Computed values

scission of surface-bound IrCl(CO)3 into surface-bound IrCl(CO)2 and CO on Ir(111) predosed with Cl to 6.8 atoms/nm² (supercell area of 1.03 nm²) was studied in optB88-vdW//rev-vdW-DF2 (remark: the same calculation in rev-vdW-DF2 missed its lab check on clean surfaces' barriers; the layer rearranges into a higher form than its reference, and a lower one may exist), where its activation barrier relative to the adsorbed reactant equals 0.42 eV, its apparent activation energy relative to the gas-phase reactant equals -1.30 eV and its coverage-induced shift of the transition-state energy from its clean-surface value, both relative to the gas phase equals 1.91 eV. Within r2SCAN+rVV10//rev-vdW-DF2, Ru(CH2C(CH)CH2)* → Ru* + CH2C(CH)CH2* over the Al/Ru-terminated RuAl (110) surface (remark: the same calculation in rev-vdW-DF2 missed its lab check; the barrier may be far too high, as the path may not begin at the reactant's lowest pose; the slab's lower magnetic state isn't used) is found to have an activation barrier relative to the adsorbed reactant of 1.11 eV. the reaction NH2* → NH* + H* on Sc/Si-terminated ScSi(010) (axes c < a < b) was studied in r2SCAN+rVV10//rev-vdW-DF2 (remark: the same calculation in rev-vdW-DF2 missed its lab check), where its activation barrier relative to the adsorbed reactant equals 2.09 eV. Within RPBE//rev-vdW-DF2, HCHO* → HCO* + H* on Ru(0001) with 3.1 Me-amd per nm² (1.59 nm² cell, Me-amd: N,N'-dimethylacetamidinate) is found to have an activation barrier relative to the adsorbed reactant of 0.12 eV.